DFT results

SrCa2NAs (P4/mmm), on the lattice of SrCa2NSb by HSE06 → theoretical minimum direct band gap 0.999 eV